{"formula": "SiCl3OCH(CH2N(CH3)2)(CH3) on a δ-Ni2Si(100) surface with an outermost Ni layer (Miller indices for b < a < c)", "xc": "rev-vdW-DF2", "longest Si-Cl bond length in the adsorbate [Å]": 2.09}
{"formula": "SiCl3OC(CH3)(CHC(CH3)(O))/CoSi2(111) (Si-terminated)", "xc": "rev-vdW-DF2", "remark": "a lower, chelated state may have been missed", "longest Si-Cl bond length in the adsorbate [Å]": 2.05}
{"formula": "SiCl2OC(CH3)(CHC(CH3)(O)) adsorbed on Si-terminated PtSi(011) (axes b < a < c)", "xc": "rev-vdW-DF2", "remark": "some starts fell apart, so it may be short-lived", "longest Si-Cl bond length in the adsorbate [Å]": 2.08}